Computed values

Pd4Se (#114) was studied in DFT (LDA) (remark: doubtful: it includes the strain energy of another functional's geometry), where its formation energy equals -0.08 eV/atom.

A (10-10)-oriented surface of ZrCu2Sn (#194) (7.4 Å thick film) was studied in r2SCAN+SOC, where its work function Φ equals 3.49 eV.